[r²SCAN+rVV10 with HSE06 band edges] Pnma Sr2Ge(001) on Pnna SnWO4(010): valence band offset Ev(Sr2Ge) − Ev(SnWO4) = 1.60 eV, conduction band offset Ec(Sr2Ge) − Ec(SnWO4) = 0.61 eV